Computed values

Au2CuSn3 in C2/m; PBEsol; mean atomic volume: 21.1 Å³/atom
AlTa<sub>3</sub>B<sub>8</sub> in P6/mmm, no. 191, neutral O interstitial, 48-atom host supercell; HSE06; near-Fermi-level density of states (DOS, window half-width ≈ 0.4 eV): 0.198 states/eV per atom
Ga<sub>6</sub>ScY<sub>2</sub> in P6/mmm, no. 191, (10-10) slab, film thickness 19.0 Å; HISS (remark: doubtful: it includes the strain energy of another functional's geometry); specific surface energy: 1.18 J m-2
AlAg in Fd-3m, no. 227, (0 0 1) slab, film thickness 10.0 Å; PET-OMat-S (machine-learned potential); specific surface energy: 0.93 J m-2